First-principles data

[GLLB-SC] Li4SrSe2I2 (P4/mmm), +4.5% shear strain between [001] and [100]: calculated band gap = 4.50 eV
[DFT-PBEsol] GeTiO3, nanosheet: calculated band gap = 1.77 eV
[DFT (LDA)] TlCu2Se2O10 (No. 12), +3% (001) biaxial strain: calculated band gap = 0.00 eV
[DFT-PBE] SnSe, nanosheet: calculated band gap = 0.78 eV
[HSEsol] ordered PbS0.25Se0.5Te0.25 (No. 25): calculated band gap = 0.52 eV
[GW (G0W0@PBE)] rutile SnO2 (No. 136): calculated band gap = 2.48 eV; vs experimental value: band gap 3.6 eV (bulk)
[DFT (r2SCAN)] InBNSb (R3m): calculated band gap = 0.00 eV
[DFT-PBEsol] Nb3Zr2CN4 (No. 71), using the Ti2Nb3CN4 cell parameters: calculated band gap = 0.00 eV
[DFT-PBE] GeSiCSn (No. 160), under uniaxial strain of +2% in the [0001] direction: calculated band gap = 0.00 eV
[HSE06@PBE] ordered CdSe0.5Te0.5 (No. 156), +2.25% (0001) biaxial strain: calculated band gap = 0.86 eV
[DFT-PBEsol] ordered Mg0.5Hg0.25Zn0.25O (No. 123), +1.5% (100) biaxial strain: calculated band gap = 0.00 eV
[GW (G0W0@PBE)] GaIn2P3 (No. 44), strained +3.38% in shear between [010] and [100]: calculated band gap = 1.49 eV